We ran HSE06 on r²SCAN+rVV10 geometries on a free-standing (100) slab of antipolar orthorhombic (Pbca) Hf$_{0.5}$Zr$_{0.5}$O$_2$ with 6 cation layers (indexed on a 10.0 × 5.2 × 5.1 Å cell, Hf and Zr in alternate planes, with 2 H2O taken up on each face per 27 Å² cell) (remark: the same calculation in r2SCAN+rVV10 missed its lab check; the bare film is only metastable) and found that its adsorption energy per H$_2$O relative to the bare film (negative if favorable) is -1.558 eV.
When a polar o-phase (Pca21) ZrO$_2$ (101) film with 8 layers of metal ions and vacuum on both sides (polar axis c, with 1 HCl taken up on each face per 37 Å² cell, faces named by its polarization as cut) is calculated with r²SCAN on r²SCAN+rVV10 geometries (remark: not checked against measurements; the film left that phase as it relaxed, and what it became depends on the search; the bare film is only metastable), the adsorption energy per HCl relative to the bare film (negative if favorable) is -2.920 eV.
We ran r²SCAN on r²SCAN+rVV10 geometries on a polar o-phase (Pca21) HfO$_2$ (010) film with 4 layers of metal ions and vacuum on both sides (polar axis c, with 2 × (O replaced by 2 F) on each face per 26 Å² cell) (remark: not checked against measurements; the bare film is only metastable; it may have no barrier to the lower form; only metastable) and found that its ΔE$_{rxn}$ per O exchanged for 2 F (clean-slab reference, HF consumed, H$_2$O formed, negative if favored) is -2.586 eV.
We ran r²SCAN on r²SCAN+rVV10 geometries on an unsupported w-AlN(0001) film (P6_3mc, 6 cation layers) (2×2 cell, with 1 × (NH2⁻ added on the positive face and H⁺ added on the negative face) per 33 Å² cell) (remark: not checked against measurements; unsure, as the film's gap is nearly or fully closed in r2SCAN+rVV10; without spin, though a triplet is lower in r2SCAN+rVV10; includes the effect of the field from its faces' net charge; the bare film is only metastable; it may have no barrier to the lower form; only metastable) and found that its ΔE$_{rxn}$ per pair of charges added to the faces (clean-slab reference, NH$_3$ consumed, exothermic if negative) is -5.321 eV.